DFT results

Formula & Space group & Case & Method & Longitudinal elastic constant c$_l$ (input to AMSET) [GPa] \\
\hline
LiGeSbTe$_3$ & No. 156 & - & strained cells' stresses (r2SCAN+rVV10) & 67 \\
Cu$_2$ZnSiTeSe$_3$ & No. 1 & temperature: 600, bands: hse06, carriers: electrons, doping: 19 & strained cells' stresses (r2SCAN+rVV10) & 110 \\
karrooite (magnesium dititanate) & - & - & strained cells' stresses (r2SCAN+U) & 283 \\
CaPb$_3$Te$_4$ & No. 166 & temperature: 600, bands: hse06, carriers: holes, doping: 19 & strained cells' stresses (r2SCAN+rVV10) & 79 \\
chalcopyrite magnesium germanium diphosphide & - & temperature: 300, bands: hse06, carriers: holes, doping: 19 & strained cells' stresses (r2SCAN) & 118 \\
SrAgTeF & No. 129 & - & strained cells' stresses (r2SCAN) & 82 \\
LiZn$_2$F$_5$ & No. 63 & - & strained cells' stresses (r2SCAN) & 106 \\
chalcopyrite lithium aluminum ditelluride & - & - & strained cells' stresses (r2SCAN) & 50 \\
LaAgOSe & No. 129 & - & strained cells' stresses (r2SCAN) & 123 \\
La$_4$Bi$_2$O$_9$ & No. 1 & - & strained cells' stresses (r2SCAN) & 89 \\
ordered CdTe$_{0.5}$Se$_{0.5}$ & No. 115 & temperature: 300, bands: hse06, carriers: electrons, doping: 19 & strained cells' stresses (r2SCAN+rVV10) & 66 \\
K2PtO2 & Immm & - & strained cells' stresses (r2SCAN) & 89 \\
BeZnSi$_2$P$_4$ & No. 82 & - & strained cells' stresses (r2SCAN) & 187 \\
CdAlBiTe & No. 160 & temperature: 600, bands: hse06, carriers: electrons, doping: 19 & strained cells' stresses (r2SCAN+rVV10) & 70 \\
AgCuCdSiS4 & I-4 & - & strained cells' stresses (r2SCAN) & 104 \\
germanium(IV) selenide (GeSe$_2$) & No. 43 & - & strained cells' stresses (r2SCAN+rVV10) & 38 \\